Task: estimate the r2SCAN result for an O atom (bonded to 1 In, 1 Ga and 1 Zn; to 1 In, 2 Ga and 1 Zn without the defect; 3.63 Å from the defect) at interstitial H (charge +1; as a hydroxyl; nearest metals Zn at 2.5 Å, Ga at 2.5 Å, In at 2.6 Å, Zn at 2.6 Å and In at 2.9 Å) in am-InGaZnO4 (remark: such values missed their lab check; a learned potential made the glass; includes a lasting rearrangement of the glass).
Answer: C_Q(¹⁷O) -3.09 MHz and EFG asymmetry parameter η 0.19